DFT results

According to r2SCAN, NiZr$_3$S$_6$ (R-3) has a ρλ along the worst axis of 62.7 ×10⁻¹⁶ Ω m².

At the r2SCAN level, Pd$_{12}$PtCu$_6$ (R-3) shows a mean Pd Bader volume of 15.1 Å^3, a mean Pt Bader volume of 16.5 Å^3 and a mean Cu Bader volume of 11.3 Å^3.

At the r2SCAN+rVV10 level, FrPmSe$_2$ (R-3m) shows an electron effective mass in the ab plane of 0.43 mₑ and an electron effective mass m$_e$* along the c direction of 0.58 mₑ.

At the r2SCAN+U level, Mn$_3$WO$_6$ (R3) shows a magnetic moment per atom of 0.50 μ_B/atom.

According to r2SCAN+rVV10, Sr$_6$Te$_3$Se$_2$S (C2/m) has a m*$_h$,b of 0.60 mₑ, a hole effective mass at 23° from [101] of 0.61 mₑ and a hole effective mass at 18° from [10−1] of 1.1 mₑ.

According to r2SCAN, MgHfN$_2$ (R-3m) has a mean Mg Bader volume of 4.9 Å^3, a mean Hf Bader volume of 10.2 Å^3 and a mean N Bader volume of 14.9 Å^3.

According to r2SCAN shifted to the HSE06 gap, ScCm2TaO7 (Imma) has a direct absorption onset at α = 1 μm⁻¹ of 4.60 eV, a theoretical E$_{onset}$ − E$_g$ of 0.29 eV, a direct absorption onset at α = 10 μm⁻¹ of 5.34 eV, a linear absorption coefficient (direct transitions, 589 nm) of 0.00 per μm and a theoretical maximum power conversion efficiency of a 0.5 μm thick solar cell from direct absorption of 0.0 %.

At the r2SCAN level, Ca$_2$ZnSn$_3$ (P6$_3$/mmc) shows a CIELAB lightness of 81, an a* of 0.00, a yellowness (b*) of 0.00 and a chroma in the CIE L*a*b* colour space of 1.